Compound, Space group, System, Theory, Remark, Result, experiment
RbLiSe, P4/nmm, +1.2% uniaxial strain along [100], PBEsol, -, unit-cell edge length c 7.402 angstrom; mass per unit volume 3.656 g/cc; mean nearest-neighbour distance 2.890 angstrom; minimum first-shell distance around Rb 3.387 angstrom; distance from rubidium to the furthest atom in its first coordination sphere 4.033 angstrom; average lateral strain -0.293 %, -
rhombohedral Ni2AuSn4, "R-3m, #166", under biaxial strain of +1.2% in the (11-20) plane, r2SCAN, -, unit-cell edge length c 26.93 angstrom; mass per unit volume 9.359 g/cc; mean nearest-neighbour distance 2.646 angstrom; minimum first-shell distance around Au 2.679 angstrom; distance from gold to the furthest atom in its first coordination sphere 2.886 angstrom; perpendicular strain ε⊥ along the (11-20) normal -1.041 %, -
rhombohedral Sc4Ir3, "R-3m, #166", -0.5% [11-20] uniaxial strain, r2SCAN, -, unit-cell edge length c 22.12 angstrom; mass per unit volume 9.669 g/cc; mean nearest-neighbour distance 2.743 angstrom; minimum first-shell distance around Ir 2.731 angstrom; distance from iridium to the furthest atom in its first coordination sphere 2.805 angstrom; average lateral strain 0.178 %, -
LiLa2FeO6, R-3, -2% biaxial strain in the (11-20) plane, HSE06, not the ground state, unit-cell edge length c 12.79 angstrom; mass per unit volume 6.651 g/cc; mean nearest-neighbour distance 1.962 angstrom; minimum first-shell distance around Li 1.983 angstrom; distance from lithium to the furthest atom in its first coordination sphere 2.027 angstrom; perpendicular strain ε⊥ along the (11-20) normal 1.493 %, -
Fe6SnSi, P4/mmm, spins ferromagnetic, PBEsol, doubtful, unit-cell edge length c 6.003 angstrom, -
rhombohedral molybdenum sesquioxide, "R-3c, #167", -1% [11-20] uniaxial strain, r2SCAN, -, unit-cell edge length c 16.86 angstrom; mass per unit volume 7.618 g/cc; mean nearest-neighbour distance 2.049 angstrom; minimum first-shell distance around O 2.049 angstrom; distance from oxygen to the furthest atom in its first coordination sphere 2.129 angstrom; average lateral strain 0.284 %, -
rhombohedral zinc(II) oxide, "R3m, #160", under biaxial strain of -1% in the (10-10) plane, HSE06, -, unit-cell edge length c 31.29 angstrom; mass per unit volume 5.670 g/cc; mean nearest-neighbour distance 1.977 angstrom; minimum first-shell distance around Zn 1.977 angstrom; distance from zinc to the furthest atom in its first coordination sphere 1.984 angstrom; perpendicular strain ε⊥ along the (10-10) normal 1.070 %, unstrained ZnO (phase not stated): density = 5606 kg/m³ (hexagonal)
Ba2Cu2PAs, P-6m2, -3% biaxial strain in the (10-10) plane, r2SCAN, -, unit-cell edge length c 8.940 angstrom; mass per unit volume 6.046 g/cc; mean nearest-neighbour distance 2.702 angstrom; minimum first-shell distance around P 2.401 angstrom; distance from phosphorus to the furthest atom in its first coordination sphere 2.551 angstrom; perpendicular strain ε⊥ along the (10-10) normal 1.899 %, -